First-principles data

| Crystal | Theory | Remark | Result |
|---|---|---|---|
| melt-quenched amorphous Ni₀.₅B₀.₃₅W₀.₁₅ | r2SCAN | a learned potential made the glass | c_v (harmonic, 100 K) 0.165 J/g·K; c_v (harmonic, 150 K) 0.233 J/g·K; c_v (harmonic, 200 K) 0.280 J/g·K; c_v (harmonic, 250 K) 0.312 J/g·K; c_v (harmonic, 300 K) 0.335 J/g·K; c_v (harmonic, 400 K) 0.363 J/g·K |
| glassy Se₀.₄₅As₀.₂Te₀.₂Ge₀.₁₅ | r2SCAN+rVV10 | a learned potential made the glass | c_v (harmonic, 500 K) 0.282 J/g·K; c_v (harmonic, 600 K) 0.283 J/g·K |
| amorphous Ca40Al37Si23 oxide | r2SCAN+rVV10 | a learned potential made the glass | c_v (harmonic, 500 K) 0.926 J/g·K; c_v (harmonic, 600 K) 0.969 J/g·K |
| glassy B-N-C (30 at.% N and 10 at.% C, balance B, 2.279 g/cm3) | r2SCAN+rVV10 | a learned potential made the glass | c_v (harmonic, 500 K) 1.44 J/g·K; c_v (harmonic, 600 K) 1.59 J/g·K |